{"formula": "Ga_Al substitutional defect near the Al2O3/Al0.25Ga0.75N(0001) interface", "case": "N-face (000-1) Al0.25Ga0.75N/a-Al2O3 interface 2, site 3.1 Å into the Al2O3, bonded to 4 O", "xc": "TASK", "remark": "one site in one model; shallow levels aren't counted", "equilibrium defect charge state across the full band gap of Al0.25Ga0.75N [e]": 0.00}
{"formula": "w-aluminum nitride", "case": "Ge_Al-Li_Al associate, charge +1, spin 1, about C1 symmetry, nucleus: N with 3 Al at 1.89 to 1.92 Å and 1 Li at 2.17 Å, with the most spin", "xc": "HSE06", "remark": "the ground state is unsure", "N_p↑ − N_p↓ in the atom's PAW sphere [electrons]": 0.501}
{"formula": "ZrF4 in the amorphous phase", "case": "reaction Zr* + F* + SiBr4(g) → ZrBr* + SiFBr3(g) at a top Zr atom (originally bonded to 6 F), A = 1.39 nm² per surface cell", "xc": "RPBE//r2SCAN+rVV10", "remark": "not checked against measurements; one site of one small amorphous model", "ΔE_uptake of the ligand [eV]": -0.10}
{"formula": "regular Si–O bond near the a-SiO2/β-Ga2O3(-201) interface", "case": "1.7 Å into the amorphous SiO2 from interface 1, total charge 0, reaction: Si-O + HF → Si-F + H-O", "xc": "HSE06", "remark": "one path at one site in one model; the bonds that change differ from those named; an end point may not be fully relaxed; the reactants have a lower arrangement; not checked against measurements", "initial-state energy relative to the isolated neutral site and gas-phase HF [eV]": 0.11}
{"formula": "amorphous mixed oxide of indium, gallium and zinc in the atomic proportions 2:3:1", "case": "H atom (neighbours In at 1.74 Å (which has 4 O); nearest O at 2.67 and 2.84 Å) at interstitial H (charge -1; as H on metal; nearest metals In at 1.7 Å, Zn at 2.7 Å, Zn at 2.9 Å, Ga at 3.3 Å and Ga at 3.8 Å)", "xc": "HSE06 on r2SCAN geometries", "remark": "such values missed their lab check, which had only other elements; a learned potential made the glass; usually not the lowest form at this charge; includes a lasting rearrangement of the glass", "C_Q(²H) [MHz]": 0.059, "EFG asymmetry parameter η": 0.13}
{"formula": "bixbyite indium oxide", "case": "Si_In-O_i associate, charge -1, C1 symmetry, atom: the defect's O, with 1 Si, 3 In and 6 O as neighbours", "xc": "r²SCAN", "remark": "further local modes may be missing", "highest single-atom vibrational wavenumber with all other atoms frozen [1/cm]": 843, "middle principal Einstein frequency of the atom with the rest of the lattice held fixed [1/cm]": 497, "single-atom vibrational frequency in the softest direction with all other atoms frozen [1/cm]": 373}
{"formula": "alpha-Al2O3", "sg": "R-3c", "case": "C on Al's site next to Ga on Al's site, charge 0, spin 1/2, about C1 symmetry, nucleus: O with 1 C at 1.39 Å and 3 Al at 1.97 to 2.18 Å, 1.39 Å from the atom with the most spin", "xc": "HSE06", "remark": "this charge is never the stable one", "N_p↑ − N_p↓ in the atom's PAW sphere [electrons]": 0.041}
{"formula": "hydroxylated (001) surface of anatase TiO2 with 4.7 terminal OH groups per nm²", "case": "surface O atom (bonded to 2 Ti, and to Cl of the adsorbate; 0.9 Å below the adsorbate-free surface's top heavy atom) beside intact adsorbed ClF3, 0.78 nm⁻² coverage", "xc": "PBEsol ΔSCF on r2SCAN+rVV10 geometries", "remark": "its lab check passed, but had no case like this; the real surface's full reconstruction is left out; partly dissociated, with a bond stretched by over 18%", "O 1s binding energy (referenced to the vacuum level of the adsorbate-free surface, calibrated to one measured line) [eV]": 536.95, "oxygen 1s core-electron binding energy shift (ΔCEBE) from the same level in the substrate [eV]": 1.26}